We ran DFT (r2SCAN) on Fe₂₀Al₃B₆ in Fm3̄m and found that its density is 6.84 g/cm³, its energy above competing phases is 32 meV/atom, its cohesive energy is 5.06 eV/atom and its states at Fermi level is 0.49 per eV per atom. Experiment gives Ga2Te3 (F-43m) a cohesive energy of 3.04 eV per atom (heats of formation). Experiment gives Ga2Te3 (sphalerite, F-43m) a density of 5.75 g/cm³. When Ga₂Te₃ in Cc is calculated with DFT (r2SCAN), the density is 5.41 g/cm³, the energy above competing phases is -3 meV/atom and the cohesive energy is 2.90 eV/atom. When NiAs₂O₄ in P4₂/mbc is calculated with r2SCAN+U, the density is 4.70 g/cm³ and the energy above competing phases is -39 meV/atom. When SrCu₂Sb₂ in P4/nmm is calculated with r2SCAN+rVV10, the density is 6.89 g/cm³, the cohesive energy is 3.67 eV/atom and the states at Fermi level is 0.285 per eV per atom. When MnFeCo2 in P4/mmm is calculated with OFR2, the density is 8.43 g/cm³ and the states at Fermi level is 0.35 per eV per atom. We ran r2SCAN+rVV10 on Y₅Cu₂Te₂ in Cmce and found that its density is 5.93 g/cm³, its energy above competing phases is 28 meV/atom, its cohesive energy is 4.68 eV/atom and its states at Fermi level is 0.67 per eV per atom. We ran r2SCAN+rVV10 on Cs2TiI6 in Fm-3m and found that its density is 4.79 g/cm³, its energy above competing phases is -61 meV/atom and its cohesive energy is 3.02 eV/atom. We ran r2SCAN+U on Mg8V5O16 in P1 and found that its density is 3.98 g/cm³ and its energy above competing phases is 44 meV/atom. We ran DFT (r2SCAN) on MnRh in Pm-3m and found that its density is 9.38 g/cm³, its energy above competing phases is -91 meV/atom, its cohesive energy is 4.75 eV/atom and its states at Fermi level is 0.81 per eV per atom. We ran DFT (r2SCAN) on Na₃BS₃ in C2/c and found that its density is 2.05 g/cm³, its energy above competing phases is -64 meV/atom and its cohesive energy is 3.74 eV/atom. Experiment gives GeSe2 (layered, α-GeS2 type, P21/c) a density of 4.39 g/cm³. Experiment gives GeSe2 (phase not stated) a cohesive energy of 3.14 eV per atom (heats of formation). When GeSe₂ in C2/c is calculated with r2SCAN+rVV10, the density is 4.40 g/cm³, the energy above competing phases is 40 meV/atom and the cohesive energy is 3.42 eV/atom. When ScHf5Si4 in P4/m is calculated with DFT (r2SCAN), the density is 9.65 g/cm³, the energy above competing phases is 26 meV/atom, the cohesive energy is 6.30 eV/atom and the states at Fermi level is 0.61 per eV per atom.